{"formula": "BaVF6", "sg": "R-3m", "xc": "SOGGA", "maximum local spin moment [Bohr magnetons]": 0.944}